First-principles data

r²SCAN+rVV10 on rev-vdW-DF2 geometries predicts that an ordered monolayer of the phosphonic acid C10H6F17O3P (R-PO(OH)2 → RPO3H* + H*, R = 1H,1H,2H,2H-perfluorodecyl, H* on a surface anion) on bare monoclinic HfO2(001) substrate (remark: this kind of calculation missed its lab check; at one density or more, includes a rearrangement of the surface; at one density or more, protons moved, so the layer isn't quite the equation's product; at one density or more, the reference surface relaxed to a lower form) has a packing density with the lowest energy per molecule among 1.9, 2.53 and 3.79 of 1.90 molecules/nm². r2SCAN meta-GGA gives a free-standing 0.44 nm diameter [111] nanowire of Ir in Fm-3m (7 atoms per repeat, 300 K, current along the wire) (remark: not checked against measurements; magnetic here, unlike the bulk, perhaps spuriously; another spin state competes; gapped, so only thermal carriers conduct and the value is very unsure) a conductance in the ballistic limit of 0.102 G₀, a ballistic electrical conductance divided by cross-section area of 0.0525 ×10¹⁵ S/m², a ratio of ballistic conductance per cross-sectional area to that of the bulk of 0.0278 and a conductivity relative to bulk at the same constant relaxation time of 0.0038. PBE0-D3(BJ)//ωB97X-D3(BJ) gives the dissociation of WH2 into WH and H in the gas phase (remark: not checked against measurements) a bond strength (BDE, 0 K) of 2.76 eV. detailed balance with unit sticking on optB88-vdW//rev-vdW-DF2 predicts that Ru(0001) with adsorbed CH3 (remark: the same calculation in rev-vdW-DF2 missed its lab check on binding energies) has a log10 k_des(200 °C) in s⁻¹ of -7.6, a log10 k_des(300 °C) in s⁻¹ of -3.4 and a log10 k_des(400 °C) in s⁻¹ of -0.5. HSE06 on r²SCAN geometries gives an O atom (bonded to 4 Zn; 2.94 Å from the defect) at an O vacancy holding one H (charge +1; as H on metal; the missing O was bonded to 1 Ga and 3 Zn; nearest metals Ga at 1.8 Å, Zn at 1.9 Å, Zn at 2.4 Å, Zn at 3.0 Å and Zn at 3.2 Å) in amorphous Ga-Zn mixed oxide with a molar Ga-to-Zn ratio of 1:2 (remark: such values missed their lab check; a learned potential made the glass) a ¹⁷O NMR quadrupolar coupling parameter C_Q of 2.34 MHz. CCSD(T)//ωB97X-D3(BJ) predicts that the gas-phase dissociative ionization e⁻ + SiH2(NMe2)2 → SiH2(NMe2) + NMe2⁺ + 2 e⁻ (remark: not checked against measurements; a ground state's spin is unsure; the ion is taken intact, though it has a lower isomer) has a thermodynamic energy threshold E_thr at 0 K of 12.95 eV. RPBE on r²SCAN geometries predicts that the recoil ejection of SiF from the surface of rearranged configuration of F- and NH-bearing amorphous Si3N4 (COM kick to SiF along the outward normal, 3 Si-N bonds to slab, group's Si at depth 1.49 Å from topmost atom, A_cell = 1.16 nm², T = 0 K) (remark: not checked against measurements; a learned potential made the glass) has an energy to remove a neutral SiF fragment to infinity without any relaxation of 11.02 eV. r²SCAN+rVV10 gives NdAlO3 perovskite in R-3c, rhombohedral (remark: this method missed its lab check; functionals give different space groups; 4f levels left out) a theoretical bandgap of 4.69 eV. r2SCAN meta-GGA gives the fcc Ir(111) – a-TaN – fcc Ir(111) junction, a-TaN melt-quenched and about 10 Å thick (E_min of 3 small samples, layers bottom to top, close-packed rows parallel, leads mutually aligned) (remark: a learned potential made the glass; the film is partly ordered) a ⟨q_Bader⟩ of interlayer N of -1.63 e and a ⟨q_Bader⟩ of interlayer Ta of 1.96 e. HSE06 on r²SCAN geometries predicts that an O atom (bonded to 1 In, 2 Ga and 1 Zn at 1.85 to 2.40 Å) in am-InGaZnO4 (pristine structure from quench run 2) (remark: such values missed their lab check; a learned potential made the glass) has a ¹⁷O NMR quadrupolar coupling parameter C_Q of 3.79 MHz. HISS predicts that Hg on Zr's site in monoclinic ZrO2 in P21/c (net spin 0 μB at charge +2 and 1 μB at charge +1) (remark: the host itself traps this carrier about as well; this method missed its lab check) has a double donor level (+2/+1) above E_v of 0.98 eV and a double donor level (+2/+1) below E_c of 5.15 eV. r²SCAN+rVV10 gives a free-standing (110) slab of polar orthorhombic (Pca21) Hf0.5Zr0.5O2 with 7 cation layers (clean slab, c as the polar axis, Hf layers alternating with Zr layers) (remark: not checked against measurements) a surface energy (mean of both faces) of 2.06 J/m², an energy with respect to the bulk monoclinic (P21/c) phase of 715.2 meV per cation, a parent-crystal ΔE vs. bulk monoclinic (P21/c) of 39.3 meV per cation and a size of the vacuum-level shift from one face to the other of 0.15 eV. r²SCAN+rVV10 predicts that Ta(NtBu)(NEt2)3 adsorbed on bare Si(100), with buckled dimers (p(2×2)) (adsorbed without dissociation, 0.42/nm²) (remark: at best metastable, as a reacted form is lower in r2SCAN+rVV10) has a surface preparation energy (distortion to the adsorption geometry) of 0.92 eV, an adsorbate strain energy (distortion/interaction analysis) of 3.16 eV, an adsorbate-surface interaction energy E_int at the adsorbed geometry of -7.51 eV and a ΔE_c,nl on adsorption (nonlocal dispersion term) of -1.18 eV. a mean-field microkinetic model on optB88-vdW//rev-vdW-DF2 (worse than guessing on published processes) gives thermal ALD of CuAl2 on Al-terminated θ-CuAl2(001) from Cu(dmap)2, then AlH3(N(CH3)3) (doses: 10 Pa for 2 s then 100 Pa for 10 s, with 5 s purges, dmap: 1-dimethylamino-2-propoxide) (remark: this model missed its lab check; the precursor already loosens a ligand as it lands; the model has no sink for the precursor's carbon, so any that stays limits growth; some by-products' volatility is assumed; saturation is unsure, as dense layers rebuild the surface; the cycles deposit an excess of the co-reactant's metal, off the film's composition, with solid C favoured; the co-reactant alone keeps depositing its own metal) a net growth per cycle (GPC) of Al at 200 °C of 150000 atoms/nm² and a net growth per cycle (GPC) of Cu at 200 °C of 1.3 atoms/nm². HSE06 hybrid DFT predicts that the Σ9 (771)/(-5-57)[1-10] asymmetric tilt grain boundary in diamond-cubic Ge (remark: from thin grains and few k-points, so it can be tenths of an eV off; the two grains' band edges are offset, which narrows the gap; a lower structure may exist) has a theoretical E_gap of 0.00 eV. LAK + Boltzmann transport with a constant mean free path gives TiOsP in P-62m (r2SCAN structure) (remark: the same calculation in r2SCAN missed its lab check; a component's sign depends on the scattering that is assumed; so anisotropic that a polycrystal's value can lie far from the mean) a 295 K ordinary Hall coeff. (low field, B along a, − for electrons, + for holes) of 1.54 ×10⁻¹⁰ m³/C, a low-field ordinary R_H (295 K, H ∥ c) of 9.96 ×10⁻¹⁰ m³/C and a directionally averaged low-field Hall coefficient R_0 at T = 295 K of 4.35 ×10⁻¹⁰ m³/C.